Ti<sub>2</sub>WCo<sub>3</sub>Al<sub>2</sub>Ge [Pm] by r2SCAN (remark: doubtful: the cell and its end members may not have kept one structure) -> formation energy referenced to the Amm2 phases of Ti<sub>2</sub>WCo<sub>3</sub>Ge<sub>3</sub> and Ti<sub>2</sub>WCo<sub>3</sub>Al<sub>3</sub> -8.262 meV per atom